First-principles data

single Mo adatom on the Cu_0.75Pt_0.25 top layer of Cu(100)
functional: transition-state theory on r2SCAN+rVV10
remark: not checked against measurements; functionals disagree on its spin; the added element's arrangement is assumed; the prefactor is assumed, and may be tenfold off
site-exchange rate per path with a top-layer atom, 25 °C: 0.16 s⁻¹
site-exchange rate per path with a top-layer atom, 100 °C: 74 s⁻¹
site-exchange rate per path with a top-layer atom, 250 °C: 81000 s⁻¹
site-exchange rate per path with a top-layer atom, 400 °C: 3.9e+06 s⁻¹